Simulation summary

HfSnTe4 (space group I-4, tetragonal) by GGA-PBEsol (remark: doubtful: the gap is so narrow that the bands may be inverted) => hole eff. mass (directional harmonic avg.) 0.475 m₀
tetragonal BTO (space group P4mm, tetragonal), -1% uniaxial strain along [100] by r2SCAN meta-GGA (remark: doubtful) => lattice parameter c 4.138 Å, minimum first-shell distance around O 1.819 Å [observed: unstrained BaTiO3 (tetragonal perovskite, P4mm): a = 3.992, c = 4.032 Å]